Simulation summary

Within RPBE at r2SCAN's lattice, a N–Hf defect pair (N_i–Hf_Al) in wurtzite AlN (charge +1, C1 but nearly Cs symmetry, local vibrational mode: the only one, mainly a stretch of N-N) (remark: the structure changed as it relaxed) is found to have a harmonic wavenumber ν̃ of 1248 cm-1. Within r2SCAN+rVV10, the band of the Hf-O stretch of OH bonded to two Hf (mixed with the bend of OH bonded to two Hf; antisymmetric Hf-O stretch of O bonded to four Hf; the lower in wavenumber of 2 such; one mode per cell) at the reacting site before the step O-H* + O-Hf(OH)3* → (O)2Hf(OH)2* + H2O (earlier: HfCl4 binds at O-H and loses Cl as HCl, then H2O replaces the grafted group's Cl with OH, releasing HCl (three times)) on hydroxylated m-HfO2(-111) (2.3 terminal OH and 2.3 μ-OH per nm²) (in-plane cell area of 1.3 nm²) (remark: such values missed their lab check in r2SCAN+rVV10; less sure, as it couples to atoms that were held) is found to have a band position (harmonic approximation) of 471 cm-1 and a harmonic freq. (deuterated, H → D) of 442 cm-1. Ga on Zn's site next to Na on Zn's site in wurtzite ZnO in P63mc (charge 0, C1 symmetry, further mode above the host's phonon bands: the 2nd highest of 2 calculated, largest on an O with 1 Ga and 3 Zn as neighbours) was studied in DFT (r2SCAN) (remark: the defect has a further local mode, which wasn't calculated), where its harmonic wavenumber ν̃ equals 605 cm-1. Within DFT-PBEsol, the band of the O-H stretch of hydrogen-bonded OH bonded to two Al (one mode per cell) at the reacting site before the step Ru(dmbd)(CO)3 → Ru(dmbd)(CO)2* + CO (dmbd = 2,3-dimethylbutadiene) on OH-terminated α-Al2O3(0001) with 15.3 bridging OH nm⁻² (in-plane cell area of 1.4 nm²) (remark: such values missed their lab check in r2SCAN+rVV10) is found to have a band position (harmonic approximation) of 3403 cm-1. Within RPBE at r2SCAN's lattice, a C–C defect pair (C_Si–C_Si) in 3C-CSi (3C polytype, charge +1, Cs symmetry, local vibrational mode: the 2nd highest of 5) (remark: may lie within the host's longitudinal optical band) is found to have a harmonic wavenumber ν̃ of 977 cm-1. A H–K defect pair (H_i–K_Sn) in α-OSn in P4/nmm (charge 0, C1 but nearly Cs symmetry, local vibrational mode: the 3rd highest of 3, a bend or wag of H across its bond to O) was studied in PBEsol at r2SCAN's lattice (remark: the structure may be metastable in r2SCAN), where its harmonic wavenumber ν̃ equals 769 cm-1. A gain peak (mostly the O-H stretch of OH bonded to Hf; the higher in wavenumber of 2 such) in the infrared difference spectrum (after less before, reacting groups only, field normal to the surface, 20 cm-1 line width) of the step O-HfCl(OH)2* + H2O → O-Hf(OH)3* + HCl (earlier: HfCl4 binds at O-H and loses Cl as HCl, then H2O replaces the grafted group's Cl with OH, releasing HCl (twice)) on α-cristobalite SiO2(101) slab bearing 4.9 single silanols (≡Si-OH) per square nanometer of surface (in-plane cell area of 1.6 nm²) was studied in r2SCAN+rVV10 (remark: such values missed their lab check in r2SCAN+rVV10; the product may have lower forms), where its band position (harmonic approximation) equals 3928 cm-1. Within DFT-PBEsol, the band of the antisymmetric Si-O stretch of O bonded to two Si (one mode per cell) at the reacting site after the step O-H* + SiMe3(NMe2) → O-SiMe3* + HNMe2 on β-Si3N4(0001) with 6.0 OH/nm² and 6.0 NH/nm² (in-plane cell area of 1.5 nm²) (remark: such values missed their lab check in r2SCAN+rVV10; the product may have lower forms) is found to have a band position (harmonic approximation) of 1005 cm-1. A F–Be defect pair (F_i–Be_Ga) in hexagonal GaN (charge 0, C1 symmetry, local vibrational mode: the highest of 5) was studied in DFT (r2SCAN) (remark: may lie within the host's longitudinal optical band), where its harmonic wavenumber ν̃ equals 774 cm-1 and its harmonic vibrational frequency with one ¹⁴N atom 1.80 Å from the defect's Be replaced by ¹⁵N equals 763 cm-1. Within r2SCAN+rVV10, a loss peak (mostly the O-H stretch of OH bonded to Hf and Si) in the infrared difference spectrum (after less before, reacting groups only, field normal to the surface, 20 cm-1 line width) of the step O-H* + O-HfCl3* → (O)2HfCl2* + HCl (earlier: HfCl4 binds at O-H and loses Cl as HCl) on (OH + H)/Si(100)-(2×1) with one pair on every dimer and all pairs oriented alike along the row (in-plane cell area of 1.2 nm²) (remark: the product may have lower forms) is found to have a band position (harmonic approximation) of 3706 cm-1. The band of the O-H stretch of OH bonded to Ga (2 modes per cell) at the reacting site after the step O-H* + MoO2Cl2 → O-MoO2Cl* + HCl on GaAs(110) fully covered with Ga–OH and As–H groups (one adsorbate per top-layer Ga or As) (in-plane cell area of 1.4 nm²) was studied in rev-vdW-DF2 (remark: the product may have lower forms), where its intensity-weighted ⟨ν̃_harm⟩ equals 3653 cm-1. Within r2SCAN+rVV10, the band of the antisymmetric deformation of CH3 bonded to O (2 modes per cell) at the reacting site before the step OMe* + H* → MeOH (earlier: MeOH dissociates at a bond to H) on clean (110) surface of molybdenum (in-plane cell area of 1.1 nm²) (remark: such values missed their lab check in r2SCAN+rVV10) is found to have an intensity-weighted ⟨ν̃_harm⟩ of 1467 cm-1 and a harmonic freq. (deuterated, H → D) of 1059 cm-1. The band of the C-O stretch of CO bonded to Ru (mixed with the C-O stretch of CO bonded to W; one mode per cell) at the reacting site after the step W(CO)6 → W(CO)5* + CO* on clean (0001) surface of ruthenium (in-plane cell area of 1.0 nm²) was studied in DFT-PBEsol (remark: such values missed their lab check in r2SCAN+rVV10; the product may have lower forms), where its band position (harmonic approximation) equals 1986 cm-1. A vacancy–O defect pair (Vac_Se–O_Se) in 2H-Se2W in P6_3/mmc (2H polytype, at the measured lattice, charge 0, C3v symmetry, local vibrational mode: the highest of 2) was studied in RPBE, where its harmonic wavenumber ν̃ equals 549 cm-1. A Si–Ge defect pair (Si_Zr–Ge_Zr) in baddeleyite (O2Zr) (charge +1, C1 symmetry, local vibrational mode: the 2nd highest of 3, mainly a stretch of O-Si) was studied in PBEsol at r2SCAN's lattice (remark: its lab check passed, but had no case like this), where its harmonic wavenumber ν̃ equals 851 cm-1. The band of the O-H stretch of OH bonded to Ga (one mode per cell) at the reacting site after the step O-H* + AlMe3 → O-AlMe2* + CH4 on amorphous InGaZnO4 with 6.9 OH per nm² (1.2 nm² cell) was studied in DFT-PBEsol (remark: such values missed their lab check in r2SCAN+rVV10; one small patch, and a learned potential made the glass; the product may have lower forms), where its band position (harmonic approximation) equals 3701 cm-1. Within RPBE at r2SCAN's lattice, a vacancy–Si defect pair (Vac_Ga–Si_Ga) in zinc blende GaP (charge -2, Cs symmetry, local vibrational mode: the 3rd highest of 4) is found to have a harmonic vibrational frequency (64-site supercell, single k-point) of 431 cm-1. A N–In defect pair (N_O–In_Sn) in rutile O2Sn in P4_2/mnm (charge +4, C1 symmetry, local vibrational mode: the highest of 4, mainly a stretch of O-N) was studied in PBEsol at r2SCAN's lattice (remark: its lab check passed, but had no case like this), where its harmonic wavenumber ν̃ equals 1250 cm-1. The band of the Mo-O stretch of O bonded to Ge and Mo (one mode per cell) at the reacting site before the step MoO2Cl* → MoO2* + Cl* (earlier: MoO2Cl2 dissociates at its bond to Cl) on p(2×2) asymmetric-dimer phase of bare Ge(100) (in-plane cell area of 1.3 nm²) was studied in r2SCAN+rVV10, where its band position (harmonic approximation) equals 696 cm-1. A H–B defect pair (H_i–B_In) in zinc blende InP (charge +1, C3v symmetry, local vibrational mode: the 3rd highest of 10, a bend or wag of H across its bond to P, 2-fold degenerate) was studied in PBEsol at r2SCAN's lattice, where its harmonic vibrational frequency (64-site supercell, single k-point) equals 592 cm-1. Within r2SCAN+rVV10, the band of the bend of OH bonded to Hf and two La (the highest in wavenumber of 4 such; one mode per cell) at the reacting site before the step O-HfCl3* + H2O → O-HfCl2(OH)* + HCl (earlier: HfCl4 binds at O-H and loses Cl as HCl) on hydroxylated hexagonal La2O3(0001) with 10.0 × 10¹⁴ OH per cm² (in-plane cell area of 1.2 nm²) (remark: such values missed their lab check in r2SCAN+rVV10; one of several forms of this termination) is found to have a band position (harmonic approximation) of 846 cm-1 and a harmonic freq. (deuterated, H → D) of 615 cm-1. Al on Y's site next to N on O's site in cubic Y2O3 in Ia-3 (charge 0, C1 symmetry, local vibrational mode: the highest of 2) was studied in PBEsol at r2SCAN's lattice (remark: its lab check passed, but had no case like this; may lie within the host's longitudinal optical band), where its harmonic wavenumber ν̃ equals 616 cm-1. Within HSE06 at r2SCAN's lattice, a H–Na defect pair (H_i–Na_Mg) in rock salt MgO (charge 0, Cs symmetry, local vibrational mode: the highest of 3, mainly a stretch of O-H) is found to have a harmonic wavenumber ν̃ of 3710 cm-1.